DFT results

At the r2SCAN+rVV10 with HSE06 band edges level, monoclinic ZrO2(11-1) grown on tetragonal HgCdTe2(001) [zincblende (100)] shows a valence band discontinuity ΔEv (positive if higher in the film) of -2.96 eV and a conduction band discontinuity ΔEc (positive if higher in the film) of 1.81 eV.
At the r2SCAN+rVV10 with HSE06 band edges level, orthorhombic BaCu2Se2(001) grown on orthorhombic FeP2(010) shows a valence band discontinuity ΔEv (positive if higher in the film) of 0.69 eV and a conduction band discontinuity ΔEc (positive if higher in the film) of 0.76 eV.
According to r2SCAN+rVV10 with HSE06 band edges, orthorhombic GdGaO3(100) grown on cubic Ho2O3(110) (remark: 4f levels left out) has a valence band discontinuity ΔEv (positive if higher in the film) of -0.77 eV and a conduction band discontinuity ΔEc (positive if higher in the film) of -0.48 eV.
At the r2SCAN+rVV10 with HSE06 band edges level, tetragonal YPO4(100) grown on orthorhombic SrZnO2(001) shows a valence band discontinuity ΔEv (positive if higher in the film) of -0.31 eV and a conduction band discontinuity ΔEc (positive if higher in the film) of 3.70 eV.
According to r2SCAN+rVV10 with HSE06 band edges, Pnma MoO3(100) on P-3m1 Ac2O3(0001) has a valence band discontinuity ΔEv (positive if higher in the film) of -2.96 eV and a conduction band discontinuity ΔEc (positive if higher in the film) of -4.64 eV.
According to r2SCAN+rVV10 with HSE06 band edges, rhombohedral RbErS2(10-14) grown on tetragonal ScPO4(110) (remark: 4f levels left out) has a valence band discontinuity ΔEv (positive if higher in the film) of 3.31 eV and a conduction band discontinuity ΔEc (positive if higher in the film) of -0.23 eV.
At the r2SCAN+rVV10 with HSE06 band edges level, tetragonal CdSnP2(110) grown on tetragonal AlGaAs2(112) [zincblende (110)], fit 3 (remark: not checked against measurements) shows a valence band discontinuity ΔEv (positive if higher in the film) of -0.08 eV and a conduction band discontinuity ΔEc (positive if higher in the film) of -0.63 eV.
According to r2SCAN+rVV10 with HSE06 band edges, orthorhombic GeS(100) grown on cubic RbCaF3(100) has a valence band discontinuity ΔEv (positive if higher in the film) of 3.46 eV and a conduction band discontinuity ΔEc (positive if higher in the film) of -3.57 eV.
At the r2SCAN+rVV10 with HSE06 band edges level, Fm-3m AgCl(100) on P-3m1 CaCd2Sb2(0001) shows a valence band discontinuity ΔEv (positive if higher in the film) of -1.53 eV and a conduction band discontinuity ΔEc (positive if higher in the film) of 0.25 eV.
At the r2SCAN+rVV10 level, tetragonal CdGeAs2(110) grown on tetragonal AgGaSe2(110), fit 3 (remark: this method missed its lab check) shows a valence band discontinuity ΔEv (positive if higher in the film) of 0.53 eV and a conduction band discontinuity ΔEc (positive if higher in the film) of -0.17 eV.
According to HSE06, tetragonal AlGaAs2(112) [zincblende (110)] grown on tetragonal Ga2AsP(100) [zincblende (110)], fit 2 (remark: not checked against measurements) has a valence band discontinuity ΔEv (positive if higher in the film) of -0.01 eV and a conduction band discontinuity ΔEc (positive if higher in the film) of -0.01 eV.
According to r2SCAN+rVV10 with HSE06 band edges, cubic MgTe2(110) grown on orthorhombic ScAlO3(100) has a valence band discontinuity ΔEv (positive if higher in the film) of 3.81 eV and a conduction band discontinuity ΔEc (positive if higher in the film) of -0.98 eV.